Calculated properties

cubic CoNi7 (Fm-3m)
functional: hybrid DFT (HSE06)
electronic DOS in a window of about ±0.2 eV centered on the Fermi energy: 0.491 states/eV per atom
spin polarization around the Fermi energy: -47.83 %
maximum atom-resolved spin moment: 2.149 Bohr magnetons

orthorhombic TaTi2W2Mo (Amm2)
functional: r2SCAN+SOC
ΔE_f: -0.04 eV atom⁻¹

rhombohedral NaLaSe2 (R-3m)
functional: r2SCAN+D3(BJ)
calculated band gap: 2.47 eV

VCo2Al (Fm-3m)
functional: SCAN+rVV10
calculated band gap: 0.00 eV